DFT results

We ran LDA on V_W⁰ in hexagonal Mo1 Se2 Te2 W1 (space group P-6m2) (24-site supercell, all Δμ = 0 relative to the elemental phases) (remark: doubtful: it includes the strain energy of another functional's geometry) and found that its energy of formation is 2.56 eV.
When the (010) surface plane of orthorhombic ditantalum pentoxide (space group Pmmn) (6.6 Å thick) is calculated with r2SCAN, the EA is 3.58 eV. In the lab, Ta2O5 (phase not stated) shows an electron affinity of 3.3 eV.
When monoclinic Ge1 N4 Si2 (space group Pm) is calculated with PBEsol, the unit-cell edge length a is 7.742 angstrom, the b is 2.968 angstrom and the unit-cell parameter c is 7.768 angstrom.
When the (110) surface plane of tetragonal Cu2 Sb2 Sr1 (space group P4/nmm) (9.0 Å thick) is calculated with optB86b-vdW (remark: doubtful: it includes the strain energy of another functional's geometry), the surface energy γ is 0.79 J/m2.
When orthorhombic In1 Li1 O1 Te1 (space group Pmm2) is calculated with PBEsol, the electronic density of states near the Fermi level (within about 0.4 eV) is 0.196 states/eV per atom.
When the (0001) surface of β-MoSi2 (space group P6222) (8.8 Å film) is calculated with r2SCAN, the workfunction is 4.08 eV. Experimentally, MoSi2 (I4/mmm) has a work function of 4.73 eV.
We ran PBE on the (100) surface plane of orthorhombic tungsten monophosphide (11.5 Å thick) and found that its mean distance to the closest neighbouring atom is 2.461 angstrom, its film thickness t from the outermost nuclear positions is 10.37 angstrom and its min. internuclear distance is 2.428 angstrom.
We ran PET-MAD-S 1.6 (machine-learned potential) on the (001) surface plane of monoclinic C1 Mo1 W1 (space group P21/c) (6.0 Å thick) and found that its surface energy γ is 3.29 J/m2.